HoAu3 (Pmmn) by r²SCAN -> B0 118 GPa
La3HgN (Pm-3m) by r²SCAN -> B0 70 GPa
Zr2B2P (P-6m2) by r²SCAN -> B0 191 GPa
Pd2Sn3Sb (palladium tin antimonide) (P-4m2) by r²SCAN -> B0 89 GPa
intermetallic Y5Mg3 (P4/mmm) by GGA-PBE -> B0 40 GPa
TiB (titanium boride) (I4_1/amd) by r²SCAN -> B0 217 GPa
rocksalt ScS, NSP calculation by GGA-PBE -> B0 100 GPa
Pd6Ga2Ge (palladium gallium germanide) (P-62m) by GGA-PBE -> B0 144 GPa